crystal & case & theory & remark & ΔE_B(N 1s) relative to gas-phase 3DMAS (N bound to 2 C and Si) [eV] & initial-state N 1s CLS (ref.: N bonded to 2 C and Si in gas-phase TDMAS, SiH(NMe2)3) [eV] & final-state (screening) part of the N 1s shift (relative to N bonded to 2 C and Si in gaseous SiH(NMe2)3) [eV] \\
\hline
amorphous InGaZnO₄ surface at a coverage of 6.9 OH per nm² & N atom (bonded to 2 C and Si, and to Ga of the surface) of intact adsorbed SiH(NMe2)3, coverage 0.86 per nm² & r2SCAN ΔSCF on r2SCAN+rVV10 geometries & not checked against measurements; one small patch, and a learned potential made the glass; the surface is metastable, as it has a lower form; at best metastable, as a reacted form is lower & 0.37 & 1.68 & -1.31 \\